First-principles data

Compound & Symmetry & Case & Functional & Remark & Result & experimental value \\
\hline
rock-salt LuBi & Fm-3m & (001) surface, 12.3 Å film & PBEsol & - & workfunction 4.11 eV & - \\
quartz-type germanium dioxide & - & - & LDA & - & enthalpy of formation -1.90 eV/atom & formation enthalpy = -131.7 kcal/mol (quartz type) \\
VCoCu & Imm2, orthorhombic & (010) surface, 7.0 Å thick layer & PBEsol & - & surface energy 3.08 J m⁻² & - \\
NaBeSb & P6_3/mmc, hexagonal & Al replacing Be (Al(Be)), doped at 1 in 8, biaxially strained by -1.6% in the (0001) plane & HSE06 & doubtful & computed widest gap in the density of states around EF 0.975 eV; total spin magnetic moment of the cell 0.000 μ_B; maximum local spin moment 0.000 μ_B & - \\